First-principles data

Within r²SCAN, a sheet of PbS is found to have a CBM effective mass of 0.17 m_e.
Within mBJ, tetragonal TlIn₃S₄ (thallium indium sulfide) (I4̄2m) is found to have a CBM effective mass of 0.46 m_e.
Within r²SCAN+D3(BJ), monoclinic InGa₃Al₂As₆ (indium gallium aluminum arsenide) (Pm) is found to have a CBM effective mass of 0.08 m_e.
An isolated sheet of tetragonal ordered SbOBr₀.₅I₀.₅ (P4mm) (2-layer-thick film) was studied in GLLB-SC, where its CBM effective mass equals 0.26 m_e.